Calculated properties

transition-state theory on r2SCAN+rVV10 (no better than guessing on published processes) gives the initial uptake of isopropoxodimethylaluminium with no inhibitor on bare Co(0001) surface relative to amorphous SiO$_{2}$ with 4.1 OH nm⁻² (precursor partial pressure 10 Pa) (remark: this method missed its lab check on sticking probabilities; first steps on ideal surfaces, not a film's selectivity; one patch of a glass that a learned potential made; the reference surface relaxed to a lower form; the slab has a lower form; this approach missed its lab check on selectivity; uptake on SiO2 may be too high) a log10 of the uptake rate on Co(0001) over that on SiO2 (150 °C) of 0.0, a log10 of the uptake rate on Co(0001) over that on SiO2 (250 °C) of 0.0 and a log10 of the uptake rate on Co(0001) over that on SiO2 (350 °C) of 0.0.